First-principles data

We ran RPBE + a wind-force scattering model on the exchange of a host Ti atom with a neighboring Ti vacancy in TiAl<sub>2</sub> in No. 65 (atomic jump of 3.78 Å, displacement (0, -0.31, 0) in units of the cell vectors, b longer than a) (remark: the same calculation in r2SCAN missed its lab check; may depend on the cell's size; another atom leaves its site on the way; the calculated sign isn't robust; its sign is often wrong in transition metals) and found that its electron-wind coefficient K = Z*<sub>wind</sub> ρ for current along the jump (negative for a push along the electron flow) is 15 μΩ·cm.
We ran harmonic transition-state theory on r²SCAN+rVV10//rev-vdW-DF2 on dissociation of adsorbed SiH<sub>2</sub>I<sub>2</sub> into SiHI<sub>2</sub>* and H* on Si-terminated NiSi<sub>2</sub>(111) (remark: the same calculation in rev-vdW-DF2 missed its lab check on barriers) and found that its base-10 logarithm of the forward reaction rate constant in s⁻¹ at 200 °C is 5.9, its base-10 logarithm of the forward reaction rate constant in s⁻¹ at 300 °C is 7.1, its base-10 logarithm of the forward reaction rate constant in s⁻¹ at 400 °C is 8.0, its log10 of the backward rate constant in site⁻¹ s⁻¹ at 300 °C and unit coverages is -2.1 and its log10 of the reactive sticking coefficient at 300 °C is -5.3.
When Fe diffusion in bulk fcc Cu is calculated with DFT (PBEsol) (remark: the same calculation in r2SCAN missed its lab check), the migration barrier of the Fe_Cu–V_Cu complex is 0.92 eV.
We ran r²SCAN+rVV10 on the F<sub>2</sub>/Ge(100) adsorption system, bare p(2×2) substrate with buckled dimers (coverage 0.78 per nm², reacted: split into 2 × F (on Ge), 1 F-F bond opened) and found that its QTAIM net charge on the adsorbate's original atoms is -1.43 e and its adsorption-induced change in vacuum level, ΔE<sub>vac</sub> is 0.57 eV.
We ran hybrid DFT (HSE06) on amorphous indium gallium zinc oxide (In:Ga:Zn = 2:3:1 in atomic ratio) with interstitial hydrogen (remark: a learned potential made the glass; not checked against measurements) and found that its standard deviation across sites of the minimum activation energy for a single proton jump to another O, in the +1 charge state is 0.27 eV.
We ran DFT (r2SCAN) on the bound O–vacancy pair, with the vacancy on the Pt site, in Al<sub>2</sub>Pt in No. 225 (O at a site neighboring 3 Al) and found that its ħω_min of the three O normal modes (frozen host) is 31 meV, its second-lowest of the three local vibrational mode energies of O (host atoms fixed) is 50 meV and its ħω_max of the three O modes (fixed host) is 53 meV.
We ran DFT (PBEsol) on a 4-atom Ni cluster on bare β-Mo2N(001) (lowest heaped or upright form) and found that its shortest Ni-Ni distance in the cluster is 2.25 Å, its d<sub>min</sub>(N_surf) is 1.85 Å, its total Bader charge of the cluster is -0.32 e, its sum of the Hirshfeld spin moments of the cluster atoms is 0.8 μ_B and its energy to detach the cluster from the support with its shape held frozen (positive if bound) is 9.09 eV.
When the B interstitial at the Σ9 [1-10](114) symmetrical tilt boundary in bcc Mo (0.21 nm² of GB area per B atom, stretched perpendicular to the GB plane at 0 K, in-plane lattice parameters fixed, bicrystal of 36 sites, 4.5 Å minimum width, GBs 14 Å apart, strain measured from the undoped bicrystal length, tension taken as positive) is calculated with DFT (r2SCAN), the normal stress at 18% elongation is 38.1 GPa, the normal stress at 21% elongation is 40.0 GPa and the normal stress at 21.75% elongation is 40.4 GPa.
We ran ωB97M-V/C-PCM//B3LYP-D4 on the aqueous cleavage of the In-O bond of [In(OH)3-OSi(OH)3]⁻ (a cluster model of a silicate of In) by F⁻ (1 M etchant, 3 more waters treated explicitly, bond from the metal to the incoming group forms first) (remark: this method missed its lab check; continuum solvation is poor at so high a charge; the metal has fewer neighbors than in many solids, so may react far more easily than its film; the metal may hold too few waters; ωB97M-V's barriers on metals are below measured ones; forms with a further bridge, which can be much lower, were left out) and found that its Gibbs free energy of activation ΔG‡ at 25 °C for the greatest climb from the reactants or any previously reached minimum is 29.0 kJ mol⁻¹ and its decadic logarithm of the Eyring–Polanyi rate per bond in s⁻¹ at 25 °C with etchant at 1 mol dm⁻³ is 7.7.
We ran r²SCAN ΔSCF on an O atom (neighbours Ga at 1.84 Å (which has 4 O), Ga at 1.87 Å (5 O), Zn at 2.02 Å (4 O)) in amorphous indium gallium zinc oxide with an atomic ratio of In:Ga:Zn = 1:1:2 (quenched structure 4, no defects) (remark: not checked against measurements; a learned potential made the glass) and found that its O 1s core-level shift (CLS) from the mean O binding energy in the pristine film is 0.00 eV.
We ran transition-state theory on rev-vdW-DF2//r²SCAN+rVV10 on the reaction RuCpEt(CO)2 → Ru(C5H5)Et(CO)* + CO* (RuCpEt(CO)2 = dicarbonyl(cyclopentadienyl)(ethyl)ruthenium) at a full inhibitor layer of bis(dimethylamino)dimethylsilane (bound by SiMe2(NMe2)2 → SiC6H17N2* + ½ H2; 1.9 per nm²) on clean (0001) surface of ruthenium (1.57 nm² periodic slab, gas held at 10 Pa) (remark: not checked against measurements; an unconfirmed saddle; the inhibitors move aside, over an unknown barrier; with estimated vibrations) and found that its decadic logarithm of the rate coefficient in s⁻¹ for reaction out of the adsorbed state at 250 °C is -2.5.
We ran r²SCAN+rVV10 on wurtzite-structure Al<sub>0.75</sub>Sc<sub>0.25</sub>N with 16.7% of its cation sites occupied by Ga ((0001) film, -1% biaxial strain, one Al<sub>28</sub>Sc<sub>12</sub>Ga<sub>8</sub>N<sub>48</sub> SQS) and found that its mean Bader charge on Al atoms is 2.50 e, its mean Bader charge on Ga atoms is 1.65 e, its mean Bader charge on Sc atoms is 1.88 e and its mean Bader charge on N atoms is -2.20 e.
We ran RPBE//r²SCAN+rVV10 on the etch step (*Si)GeH3 + H(g) → *Si• + GeH4(g) (H• breaking the last Ge-Si back bond, from the Ge side) on Si(111), with one H on each top Si atom (1.15 nm² cell) (remark: not checked against measurements) and found that its initial-state adsorption energy E<sub>ad</sub> (negative for binding) is 0.07 eV, its reaction energy from separated reactants to separated products is -1.17 eV, its reaction energy from separated reactants to adsorbed products is -1.10 eV and its energy required to desorb the volatile reaction product is -0.07 eV.
When a surface Ta atom (bonded to 5 N, and to O of the adsorbate; 0.5 Å below the adsorbate-free surface's top heavy atom; one of 2 alike) beside reacted H2O2 (split into 2 × OH (on Ta)) on clean c-TaN(100) with a distorted structure (adsorbed at a surface density of 0.65 × 10¹⁴ per cm²) is calculated with r²SCAN ΔSCF on r²SCAN+rVV10 geometries (remark: its lab check passed, but had no case like this; the thin slab distorts; the surface is metastable, as it has a lower form; the slab is probably too thin, so it may be 0.4 eV off; other products may be lower), the Ta 4f7/2 binding energy shift relative to the substrate peak is 0.17 eV, the ΔBE_initial(Ta 4f7/2) vs. substrate peak is -0.06 eV and the screening component of the substrate-referenced tantalum 4f7/2 binding-energy shift is 0.23 eV.
We ran HSE06 on r²SCAN geometries on an O vacancy holding one H (charge 0; as H on metal; the missing O was bonded to 1 In and 3 Ga; nearest metals Ga at 1.9 Å, Ga at 2.1 Å, In at 2.3 Å, Ga at 2.3 Å and In at 3.5 Å) in amorphous In-Ga-O with In:Ga = 1:5 (remark: not checked against measurements; a learned potential made the glass; it may ionize in a larger cell; this form is never the stable one in HSE06) and found that its rms EPR linewidth ΔB<sub>rms</sub> (whole pattern, In, Ga and H hyperfine structure) is 133.3 mT, its standard deviation of the full EPR spectrum due to In, Ga and H hyperfine splittings excluding the largest-contributing nucleus is 11.1 mT and its spin-density participation ratio normalised to a cell of about 180 atoms is 0.024.
We ran HSE06-D3(BJ)//r²SCAN+rVV10 on the reaction Ru(tmm)(CO)3 → Ru(tmm)(CO)2* + CO (Ru(tmm)(CO)3 = tricarbonyl(trimethylenemethane)ruthenium) at a full inhibitor layer of (dimethylamino)trimethylsilane (bound by SiMe3(NMe2) + H* → SiC3H9* + C2H7N; 2.5 per nm²), less one molecule per cell, on amorphous Si2N2O with 1.7 NH2, 3.4 OH and 3.4 NH per nm² (1.18 nm² cell) (remark: not checked against measurements; its edge-sharing tetrahedra may be unusually reactive; one patch of a glass that a learned potential made; the slab has a lower form) and found that its transition-state energy referenced to the reactants at infinite separation is 1.25 eV, its energy barrier with respect to the adsorbed state is 1.88 eV, its inhibitor-induced shift in transition-state energy (inhibited minus uninhibited surface, each at its best site) is 0.29 eV, its reaction energy with the products still adsorbed, referenced to the separated reactants is 0.66 eV and its reaction energy from the separated reactants to the separated products is 0.95 eV.
We ran HSE06 on r²SCAN geometries on a Ga atom (neighbours O at 1.85, 1.88, 1.90 and 2.01 Å; H at 1.84 Å; nearest metal In at 3.05 Å; 1.84 Å from the defect) at interstitial H (charge 0; as H on metal; nearest metals Ga at 1.8 Å, In at 2.0 Å, Zn at 2.4 Å, In at 2.5 Å and Ga at 2.8 Å) in amorphous indium gallium zinc oxide with an atomic ratio of In:Ga:Zn = 3:2:1 (remark: a learned potential made the glass; the structure isn't a minimum in HSE06; this method's Ga and In couplings were 30 to 70% too small in two measured radicals; the isotropic part lacks core polarization; this form is never the stable one in HSE06) and found that its ⁶⁹Ga Fermi-contact hyperfine constant is -118 MHz, its smallest-magnitude principal component of the ⁶⁹Ga HFC tensor is -110 MHz, its ⁶⁹Ga hyperfine coupling A<sub>yy</sub> (intermediate-magnitude principal value) is -120 MHz and its largest-magnitude principal value of the ⁶⁹Ga hyperfine tensor is -123 MHz.
We ran DFT (r2SCAN) on N on O's site in amorphous In-Ga oxide (In:Ga = 3:1) (at an O site originally bonded to Ga at 1.81 Å, Ga at 1.99 Å, In at 2.10 Å, Fermi level at the conduction band minimum, against ½N2 and ½O2) (remark: a learned potential made the glass; not checked against measurements, and a related check on crystals missed; one site in one model; includes a lasting rearrangement of the glass) and found that its defect formation energy, q = -1 is 4.22 eV.
When the reaction RuO4 → RuO3* + O* at a full inhibitor layer of 1,2,4-triazole (bound by triazole → C2H2N3* + ½ H2; 5.6 per nm²) on bare TiN(100) (1.78 nm² cell, gas at 10 Pa) is calculated with transition-state theory on optB88-vdW//r²SCAN+rVV10 (remark: not checked against measurements; from a constrained structure, not a true saddle; the top may be a constrained point on the way into the layer; with estimated vibrations), the common logarithm of the net per-site reaction rate in s⁻¹ at 150 °C, competition from other reactions ignored is -11.8, the common logarithm of the net per-site reaction rate in s⁻¹ at 250 °C, competition from other reactions ignored is -9.5 and the common logarithm of the net per-site reaction rate in s⁻¹ at 350 °C, competition from other reactions ignored is -7.8.
We ran r²SCAN+rVV10 on the originally bare (010) face of alpha-MoO<sub>3</sub> after uptake of 5.4 HF molecules per square nanometer (surface unit cell of 1.29 nm²) (remark: a rebuilt layer, which a real surface needn't reach; the slab may be too thin) and found that its pre-modification mean Bader charge of surface O that becomes bonded to 1 added H is -1.05 e, its post-modification mean Bader charge of surface O bound to 1 added H is -1.15 e, its ⟨d(O–Mo)⟩ of the intact back bonds before modification for surface O bonded to 1 of the added H atoms is 1.844 Å and its average length of the unbroken O–Mo back bonds after surface modification, for surface O atoms with 1 added H attached is 1.890 Å.
We ran RPBE//r²SCAN+rVV10 on the reaction Zr* + F* + Hdmae(g) → Zr(dmae)* + HF(g) (dmae = 2-dimethylaminoethoxide) at a top Zr atom (originally bonded to 6 F) on beta-ZrF<sub>4</sub> (100) (surface unit cell of 1.54 nm²) (remark: not checked against measurements) and found that its ΔE<sub>rxn</sub> for the ligand-uptake step is 0.04 eV.
When the reaction Y(hfac)2* + F* → Y vacancy + YF(hfac)2(g) at a top Y atom (originally bonded to 8 F) on (010) YF<sub>3</sub> (surface unit cell of 1.66 nm²) is calculated with r²SCAN+rVV10 (remark: not checked against measurements; a state may be metastable), the E<sub>des</sub>(etch product) is 5.69 eV.
We ran RPBE//rev-vdW-DF2 on the surface reaction CH<sub>3</sub>CH(C)CH<sub>3</sub>* → CH<sub>3</sub>C(C)CH<sub>3</sub>* + H* on the Al-terminated γ-TiAl(110) surface (remark: not checked against measurements) and found that its reaction energy E<sub>rxn</sub>, non-interacting separate adsorbates is 0.08 eV.
When Al<sub>Ga</sub>–N<sub>O</sub> in ZnGaInO<sub>4</sub> in No. 10 (Ga and Zn ordered in rows, charge +2, spin 1/2, on the O site with 2 Ga and 2 Zn at a mean 1.99 Å, about Cs symmetry, nucleus: O with 2 Ga at 1.87 to 2.17 Å and 2 Zn at 1.97 to 2.00 Å, 3.29 Å from the atom with the most spin, mean of 2 alike) is calculated with hybrid DFT (HSE06), the ¹⁷O hyperfine coupling (A<sub>xx</sub> + A<sub>yy</sub> + A<sub>zz</sub>)/3 is -3.16 MHz, the ¹⁷O anisotropic HFCC A<sub>aniso</sub> (A∥ = A<sub>iso</sub> + 2A_aniso) is -2.33 MHz, the ¹⁷O quadrupole coupling constant is -2.57 MHz, the quadrupolar asymmetry parameter η<sub>Q</sub> is 0.88, the net unpaired spin inside the atomic Voronoi polyhedron is 0.012 electrons and the PAW-sphere p spin population of the atom is 0.011 electrons.
We ran DFT (PBEsol) on Rh<sub>3</sub>Sc in No. 221 (remark: not checked against measurements) and found that its Drude plasma frequency squared, (ħω_p,D)² is 35.6 eV².
We ran r²SCAN+rVV10 on one Ne atom in a-Si<sub>4</sub>O<sub>5</sub>N<sub>2</sub> (most favorable site in one cell, center to nearest glass atom 2.91 Å before insertion, shortest contact after insertion 2.93 Å for Ne–O) (remark: not checked against measurements; a learned potential made the glass) and found that its insertion energy (from the gas phase, negative when bound) is -0.16 eV and its zero-point energy (ZPE) contribution to the energy of solution is 0.01 eV.
We ran DD-PBE0 on HSE06 geometries on Li on Ga's site in wurtzite GaN in P63mc (charge +1, spin 3/2, about Cs symmetry, nucleus: Ga with 4 N at 1.93 to 1.95 Å, 1.95 Å from the atom with the most spin) (remark: a lower, rearranged state exists; the ground state is unsure) and found that its nuclear quadrupole coupling constant (NQCC) of gallium-69 is 13.6 MHz and its net unpaired spin inside the atomic Voronoi polyhedron is -0.006 electrons.
We ran r²SCAN-D4/SMD//B3LYP-D4 with 12 explicit outer waters on the reaction [Ag(H2O)4]⁺ ⇌ [Ag(OH)(H2O)] + 2 H2O + H⁺ in aqueous solution (remark: the same calculation in ωB97M-V/SMD missed its lab check; the method's mean absolute error on like measurements is 2.6 log units) and found that its acid dissociation exponent at 25 °C is 9.1.
When Hf<sub>0.5</sub>Zr<sub>0.5</sub>O<sub>2</sub>:Ge (6.25 cat%) in the monoclinic P21/c phase (coherent with the (111) plane of the polar phase at +2% biaxial strain, in its own most stable orientation, one SQS supercell (Hf<sub>15</sub>Zr<sub>15</sub>Ge<sub>2</sub>O<sub>64</sub>)) is calculated with DFT (PBEsol) (remark: not checked against measurements), the total energy difference with respect to the Pca2_1 ferroelectric film is -7.5 meV per formula unit.
When SiCl<sub>2</sub>I<sub>2</sub> adsorbed on the (131) surface of C54-phase TiSi<sub>2</sub> with mixed Si/Ti termination (lattice parameters a < b < c) is calculated with optB88-vdW//rev-vdW-DF2 (remark: the same calculation in rev-vdW-DF2 missed its lab check on binding energies; an adsorbate has partly split; some starts fell apart, so it may be short-lived), the adsorption Gibbs free energy ΔG<sub>ads</sub>(T, p) at T = 200 °C and p = 10 Pa, harmonic approximation is -1.34 eV, the adsorption Gibbs free energy ΔG<sub>ads</sub>(T, p) at T = 300 °C and p = 10 Pa, harmonic approximation is -1.08 eV and the adsorption Gibbs free energy ΔG<sub>ads</sub>(T, p) at T = 400 °C and p = 10 Pa, harmonic approximation is -0.82 eV.
We ran unimolecular rate theory on ωB97M(2)//PBE0-D3(BJ) on gaseous SiH3OC(CF3)(CHC(CF3)(O)) (10 Pa in 100 Pa N<sub>2</sub>) (remark: the same calculation in ωB97M-V missed its lab check on main-group rates; faster routes may be missing) and found that its log10 of the upper-bound overall first-order rate of one-step unimolecular decomposition in s⁻¹ at 100 °C is -8.8, its log10 of the upper-bound overall first-order rate of one-step unimolecular decomposition in s⁻¹ at 200 °C is -3.6, its log10 of the upper-bound overall first-order rate of one-step unimolecular decomposition in s⁻¹ at 300 °C is -0.2, its log10 of the upper-bound overall first-order rate of one-step unimolecular decomposition in s⁻¹ at 400 °C is 2.1 and its conservative (lower-bound) decomposition temperature, total one-step unimolecular rate of 0.01 s⁻¹ is 245 °C.
When the gas-phase ion-pair formation e⁻ + AlMe2(StBu) → AlMe2⁺ + StBu⁻ + e⁻ is calculated with B2GP-PLYP-D3(BJ)//ωB97X-D3(BJ) (remark: not checked against measurements), the thermochemical threshold at 0 K is 8.08 eV.